compound & case & theory & remark & mean energy of the Cu d level in the valence band (above the valence band edge) [eV] & bottom of the Cu d level in the valence band (above the valence band edge) [eV] & top of the Cu d level in the valence band (above the valence band edge) [eV] & filling of the Cu d level in the valence band [%] & share on Cu of the Cu d level in the valence band [%] \\
\hline
Cu-doped ZnTe (F-43m, 6.25% of Zn sites substituted, 1.1×10²¹ cm⁻³) & neutral dopants in a periodic supercell, lattice constants fixed at the undoped r2SCAN+rVV10 values, without SOC & r²SCAN & not checked against measurements & -0.65 & -0.87 & -0.33 & 100 & 34 \\